First-principles data

We ran r2SCAN on HSE06 geometries on the F_O-F_O complex in monoclinic zirconium oxide (charge +1, spin 1/2, on the O site with 3 Zr at a mean 2.09 Å and the O site with 3 Zr at a mean 2.09 Å, about C1 symmetry, nucleus: Zr with 7 O at 2.07 to 2.27 Å, 3.28 Å from the atom with the most spin) (remark: hardly checked against measurements for such a metal; much of the isotropic part may be the PAW potential's error; the isotropic part is numerically unsure by about 3 MHz; the orbital term is left out, and may be large; the isotropic part lacks core polarization; in a test radical the isotropic part was over 25% off the all-electron value) and found that its a_iso(⁹¹Zr) is 21.0 MHz.
We ran PBEsol on HSE06 geometries on Sr on Hf's site next to a vacancy of O in HfZrO4 in Pc (polar orthorhombic phase, Hf and Zr in alternate (001) planes, charge -1, spin 1/2, on the O site with 2 Hf and 1 Zr at a mean 2.11 Å, about C1 symmetry, nucleus: Zr with 7 O at 2.04 to 2.27 Å, 3.53 Å from the atom with the most spin) (remark: the isotropic part is numerically unsure by about 3 MHz; the isotropic part lacks core polarization) and found that its a_iso(⁹¹Zr) is -16.7 MHz.
When the Sr_Hf-Zr_Hf complex in m-hafnium dioxide (charge -1, spin 1/2, about C1 symmetry, nucleus: Zr with 7 O at 1.94 to 2.29 Å, part of the defect, 3.84 Å from the atom with the most spin) is calculated with r2SCAN on HSE06 geometries (remark: the isotropic part is numerically unsure by about 3 MHz; the isotropic part lacks core polarization; in a test radical the isotropic part was over 25% off the all-electron value), the a_iso(⁹¹Zr) is 0.13 MHz.
We ran DD-PBE0 on HSE06 geometries on Al on Si's site in ZrSiO4 in I41/amd (charge 0, spin 1/2, about Cs symmetry, nucleus: Zr with 8 O at 2.10 to 2.36 Å, 2.36 Å from the atom with the most spin) (remark: a lower, rearranged state exists; the isotropic part is numerically unsure by about 3 MHz; the isotropic part lacks core polarization) and found that its a_iso(⁹¹Zr) is 6.14 MHz.